DFT results

compound; system; functional; remark; result
monoclinic HfO₂; Hf-site Pb (Pb_Hf), q = -1, S = 1/2, approximately C1 symmetry; hybrid DFT (HSE06); this charge is never the stable one; "net spin on all the Hf atoms 0.04 electrons; net spin on all the O atoms 0.62 electrons; net spin on all the Pb atoms 0.35 electrons"
rearranged form of α-cristobalite SiO2(101) with NH2, after adsorbing 2.5 HF per nm²; removal of one surface atom as H2O(g), 1.63 nm² cell; RPBE//r2SCAN+rVV10; "not checked against measurements; an upper bound; the surface is metastable, as it has a lower form"; removal energy (at the easiest site found, with any ligands taken from the surface) 4.68 eV